Simulation summary

Formula & Symmetry & Case & Functional & Result \\
\hline
behierite (TaBO$_4$) & - & temperature: 300 & HSE06 hybrid DFT & κ$_{ph}$ at 300 K along the most thermally conductive direction, from the BTE at the HSE06 level 55.82 W/(m·K); average lattice thermal conductivity without isotope scattering at 300 K from the Boltzmann transport equation using HSE06 48.58 W/(m·K); 4-phonon scattering normalised by total scattering for heat-transporting modes at 300 K (phonon Boltzmann equation, HSE06 hybrid DFT) 2.4 %; phonon MFP at 50% of cumulative κ$_L$ at 300 K from the HSE06 Boltzmann transport equation 198.6 nm; a-axis lattice thermal conductivity at 300 K (BTE, HSE06) 44.70 W/(m·K); lattice thermal conductivity along the b axis at 300 K from the Boltzmann transport equation with HSE06 44.70 W/(m·K) \\
MgZr$_3$O & #63 & - & r2SCAN meta-GGA & enthalpy of formation -1.13 eV per atom \\
Co$_6$Ni$_8$CuGa(101) surface & #139 & - & r2SCAN meta-GGA & specific surface energy 2.38 J/m2 \\
Mg$_3$Bi$_2$Sb$_2$ & #166 & - & optB86b-vdW & volumetric mass density 5.40 g/cm3; signed distance to the hull of all other phases (positive above) 151 meV per atom; density of states at the Fermi level 0.09 per eV per atom \\
Ru$_3$IrHgSb$_9$Te$_3$ & #146 & - & r2SCAN meta-GGA & volume per atom 24.2 A^3/atom \\
scheelite-type ZrGeO$_4$ & - & - & MPB, on r2SCAN with the gap of HSE06 & shortest wavelength with anomalous dispersion in a waveguide 525 nm \\
Ca$_2$CuNi$_2$V$_3$O$_{12}$ & #15 & - & r2SCAN+U & shear modulus 51 GPa; Young's modulus 132 GPa \\
GdYN2 & R-3m & - & r2SCAN meta-GGA & compression modulus 165 GPa \\
NiIr$_2$O$_6$ & #136 & - & DFT-LDA & volume per atom 9.8 A^3/atom \\
Li$_5$Ti$_8$O$_{16}$ & #166 & - & r2SCAN meta-GGA & volumetric mass density 3.81 g/cm3; signed distance to the hull of all other phases (positive above) 25 meV per atom; E$_{coh}$ 6.14 eV per atom; density of states at the Fermi level 0.29 per eV per atom \\
Sc$_5$N$_4$F & #87 & - & r2SCAN, from the optical spectrum & intraband plasma energy ħω_p 4.52 eV \\
Cr3VO6 & R32 & - & r2SCAN+U+rVV10 & volumetric mass density 5.16 g/cm3; signed distance to the hull of all other phases (positive above) 6 meV per atom \\